DFT results

SnGeSiN4 (Pm, no. 6), +2% biaxial strain parallel to (001)
functional: DFT-PBE
calculated lowest direct band-gap energy E_dir: 1.389 eV

gamma-Zn3P2O8, +4.5% shear, axes [001] and [010]
functional: DFT-PBEsol
mean nearest-neighbour (NN) spacing: 1.648 Å
distance from phosphorus to the closest atom in its first coordination shell: 1.542 Å
distance from P to its farthest first-shell neighbor: 1.575 Å